At the N12 level, LuPt2Si2 (P4/nmm) shows a near-Fermi-level density of states (DOS, window half-width ≈ 0.4 eV) of 0.440 states/eV per atom.
According to M05, a P-for-Se substitution (PSe) (site 5 of 6) in ordered Mg0.5Cd0.5Se (P3m1) (sublattice concentration 1/24) (remark: doubtful) has a calculated HOMO-LUMO gap of 1.655 eV.
At the HSE06 level, GaAl4PAs4 (Imm2) shows a calculated Eg of 2.1 eV.
According to PBEsol, WNi2Cu (P4/mmm) has a lowest zone-centre optic mode frequency (negative when imaginary) of 134.2 cm⁻¹.
At the r2SCAN level, Mo substituting for Zn in stannite Cu2ZnGeS4 (I-42m) (1 in 5) shows a M_tot per cell of 2 Bohr magnetons and a largest on-site spin moment of 0.935 Bohr magnetons.
According to r2SCAN+rVV10, ScBi2SbTe6 (Pm) (remark: doubtful) has a me* of 0.35 m_e.
At the OFR2 level, HfAu5 (Cmmm) shows a near-Fermi-level density of states (DOS, window half-width ≈ 0.2 eV) of 0.439 states/eV per atom.
According to PBEsol, a two-dimensional crystal of Ge9S9AsSe8 (near configuration) has a near-Fermi-level density of states (DOS, window half-width ≈ 0.4 eV) of 0.055 states/eV per atom.